Simulation summary

16H polytype of CdI2 (space group P63mc, #186), nanosheet, 1 layer by r2SCAN+D3(BJ) => cleavage energy Ecl 0.19 J m-2